Calculated properties

1. ordered GaSe₀.₇₅S₀.₂₅ [P3m1]: PET-OMat-S+D3(BJ) (machine-learned potential) lowest optical phonon at the zone centre (negative if imaginary) 18.88 cm⁻¹
2. epsilon-InSe: revPBE+D3(BJ) volume 29 Å³/atom